DFT results

[LAK on r²SCAN geometries] amorphous InGaZnO4 with a low mass density of 5.53 g cm⁻³, 24 In atoms, defect-free, quenched sample 7 (remark: such values missed their lab check, which had only other elements; a learned potential made the glass): mean size of the quadrupole coupling C_Q of ¹¹⁵In (over all) = 217 MHz, mean size of the quadrupole coupling C_Q of ¹¹⁵In (over the 15 bonded to 5 O) = 231 MHz, mean size of the quadrupole coupling C_Q of ¹¹⁵In (over the 8 bonded to 6 O) = 177 MHz